formula  space group  case  functional  remark  result
BSF  P21/m  -  r2SCAN+D3(BJ)  without LO-TO splitting  top zone-centre optical mode 1269 1/cm
CuZn2GaTe4  I-42m, no. 121  biaxially strained by +1.6% in the (100) plane, cell otherwise fixed  DFT-HSE06  without LO-TO splitting  top zone-centre optical mode 195 1/cm
Sc2RuP  Amm2, no. 38  -  PET-OMAD-S (machine-learned potential)  doubtful: it relaxed to a cell whose proportions differ from the given one's by over 8%  Voigt–Reuss–Hill shear modulus 51.78 GPa; isotropic Young's modulus in the Voigt–Reuss–Hill (VRH) scheme 135.2 GPa; Poisson's ratio from the Hill-averaged bulk and shear moduli 0.306; isotropic aggregate VP 5.806 km s⁻¹; polycrystalline transverse sound velocity 3.069 km s⁻¹; Debye temperature from elastic constants 399.1 K
D022 VNi3  I4/mmm  -  WC  -  density of states within about 0.2 eV of the Fermi energy 0.667 states/eV per atom; mean Fermi velocity ⟨vF⟩ 2.721 10⁵ m/s